{"compound": "Ti3CoZn2", "space_group": "P4/mmm", "method": "r2SCAN", "abs(CQ) for Zn [MHz]": 3.43, "highest Zn NQR frequency [MHz]": 1.03}
{"compound": "tetragonal calcium hafnium oxide", "space_group": "P4mm", "method": "r2SCAN", "E_coh (SOC) [eV per atom]": 6.85}
{"compound": "monoclinic Sr3CaNi", "space_group": "P2_1/m", "method": "r2SCAN", "V/N [Å³ per atom]": 43}
{"compound": "cubic Cu2IrGa", "space_group": "F-43m", "method": "r2SCAN", "Cu 3d partial density of states at the Fermi level per eV per Cu atom": 0.14, "Ir 5d partial density of states at the Fermi level per eV per Ir atom": 0.57, "Ga 4s partial density of states at the Fermi level per eV per Ga atom": 0.050, "Ga 4p partial density of states at the Fermi level per eV per Ga atom": 0.27}
{"compound": "tetragonal Y3Cu2Ag", "space_group": "P4/mmm", "method": "r2SCAN", "Y 4d partial density of states at the Fermi level per eV per Y atom": 0.73, "Cu 3d partial density of states at the Fermi level per eV per Cu atom": 0.095, "Ag 4d partial density of states at the Fermi level per eV per Ag atom": 0.050}
{"compound": "CrSiS3", "space_group": "R-3", "method": "r2SCAN+rVV10", "pressure derivative of the band gap [meV/GPa]": 7.4, "calculated hydrostatic deformation potential of the gap (dE_g/dlnV) [eV]": -0.24, "calculated aV (lowest direct gap) [eV]": -0.11, "logarithmic derivative of the magnetic moment with respect to volume": 0.16, "B [GPa]": 32.0}
{"compound": "Ca4SbNTe", "space_group": "Cmcm", "method": "r2SCAN+rVV10", "conduction-band effective mass [m₀]": 0.33}
{"compound": "Ni2ZrSnO6", "space_group": "R3", "method": "r2SCAN+U shifted to the HSE06 gap", "direct absorption onset at α = 1 μm⁻¹ [eV]": 4.92, "calculated absorption onset relative to the band gap [eV]": 0.27, "direct absorption onset at α = 10 μm⁻¹ [eV]": 5.11, "α_dir(589 nm) [per μm]": 0.00, "ideal solar cell efficiency for a 0.5 μm thick absorber with direct absorption only [%]": 0.0}
{"compound": "monoclinic Cr3O5", "space_group": "C2/c", "method": "r2SCAN+U", "logarithmic derivative of the magnetic moment with respect to volume": 0.39, "B [GPa]": 212}
{"compound": "orthorhombic CrFe14Ge", "space_group": "Cmmm", "method": "r2SCAN", "Bader partial charge averaged over Cr sites [e]": 0.54, "Bader partial charge averaged over Fe sites [e]": 0.00, "Bader partial charge averaged over Ge sites [e]": -0.49}
{"compound": "tetragonal MgPtAu6", "space_group": "I4/mmm", "method": "r2SCAN", "shear modulus G [GPa]": 27.8, "Young's modulus [GPa]": 78.6, "ν": 0.41, "density ρ [g cm⁻³]": 17, "B [GPa]": 147, "universal anisotropy factor AU": 0.41}
{"compound": "monoclinic Tl2AlPu3O12", "space_group": "C2/m", "method": "r2SCAN+U", "Bader partial charge averaged over Tl sites [e]": 0.87, "Bader partial charge averaged over Al sites [e]": 2.60, "Bader partial charge averaged over Pu sites [e]": 2.71, "Bader partial charge averaged over O sites [e]": -1.04}
{"compound": "monoclinic Ag2NiMnO4", "space_group": "P2/m", "method": "r2SCAN+U", "largest local spin moment inside an integration sphere [μB]": 2.69}
{"compound": "orthorhombic La4IrS3", "space_group": "Cmmm", "method": "r2SCAN+rVV10", "avg. Bader vol. (La) [Å³]": 22.2, "avg. Bader vol. (Ir) [Å³]": 33.1, "avg. Bader vol. (S) [Å³]": 28.6}
{"compound": "orthorhombic Sr4MnRuO8", "space_group": "Cmmm", "method": "HSE06", "max abs(m) in Mn atomic spheres [μB]": 3.33, "max abs(m) in Ru atomic spheres [μB]": 1.55}
{"compound": "triclinic C16H20Cl2CuN8O6", "space_group": "P-1", "method": "r2SCAN+rVV10", "avg. Bader vol. (Cu) [Å³]": 9.9, "avg. Bader vol. (C) [Å³]": 7.5, "avg. Bader vol. (O) [Å³]": 17.6, "avg. Bader vol. (N) [Å³]": 11.9, "avg. Bader vol. (H) [Å³]": 4.7, "avg. Bader vol. (Cl) [Å³]": 29.7}
{"compound": "tetragonal Rb2VCl5F", "space_group": "I4mm", "method": "r2SCAN+U+rVV10", "Rb 4p electron count per atom (filled states)": 6.0, "rubidium 4p band centre (filled states only, valence band top at zero) [eV]": -8.68, "V 3d electron count per atom (filled states)": 3.1, "vanadium 3d band centre (filled states only, valence band top at zero) [eV]": -2.66, "Cl 3p electron count per atom (filled states)": 5.5, "chlorine 3p band centre (filled states only, valence band top at zero) [eV]": -1.65}
{"compound": "monoclinic Cu(O2)F2", "space_group": "C2/m", "method": "r2SCAN+rVV10", "shear modulus G [GPa]": 11.1, "Young's modulus [GPa]": 28.7, "ν": 0.29, "density ρ [g cm⁻³]": 3.40, "B [GPa]": 15.4, "universal anisotropy factor AU": 7.1}
{"compound": "monoclinic Cs4HBr2F", "space_group": "P2/m", "method": "r2SCAN+rVV10", "Vzz at the H nucleus [×10²¹ V/m²]": -0.031, "quadrupole asymmetry parameter for hydrogen": 0.21, "abs(CQ) for H [MHz]": 0.0022, "highest H NQR frequency [MHz]": 0.0017, "Vzz at the F nucleus [×10²¹ V/m²]": 0.189, "quadrupole asymmetry parameter for fluorine": 0.81}
{"compound": "hexagonal MoIr5", "space_group": "P-62m", "method": "r2SCAN", "maximum ρλ over the transport axes [×10⁻¹⁶ Ω m²]": 13.4}
{"compound": "Y2Cu2Ge3", "space_group": "Cmcm", "method": "r2SCAN", "V/N [Å³ per atom]": 18}
{"compound": "NpZn3P3", "space_group": "P63/mmc", "method": "r2SCAN", "Bader partial charge averaged over Np sites [e]": 1.59, "Bader partial charge averaged over Zn sites [e]": 0.65, "Bader partial charge averaged over P sites [e]": -1.18}
{"compound": "V4Cr", "space_group": "R-3m", "method": "r2SCAN", "local magnetic moment on Cr [μB]": -0.74}
{"compound": "cubic TaFeRhGa", "space_group": "F-43m", "method": "r2SCAN", "imaginary dielectric function ε2 (interband only) at 0.5 eV": 47, "imaginary dielectric function ε2 (interband only) at 0.75 eV": 33, "imaginary dielectric function ε2 (interband only) at 1 eV": 27, "imaginary dielectric function ε2 (interband only) at 1.25 eV": 20, "imaginary dielectric function ε2 (interband only) at 1.5 eV": 18, "imaginary dielectric function ε2 (interband only) at 2 eV": 19}